First-principles data

hydroxyl-terminated wurtzite ZnO(0001) with bridging OH at a surface density of 5.6 nm⁻², surface O atom (bonded to Zn, and to C of the adsorbate; accepting an H bond from O; 0.6 Å above the adsorbate-free surface's top heavy atom) beside intact adsorbed hexafluoroacetylacetone (enol), surface coverage 0.92 nm⁻²
functional: r²SCAN+rVV10
remark: the slab has an unscreened polarization field; a bond of the surface opens
bond length O-Zn: 1.96 Å
bond length O-C (to the adsorbate): 1.35 Å
hydrogen-bond length from H to its acceptor (accepted from O): 1.69 Å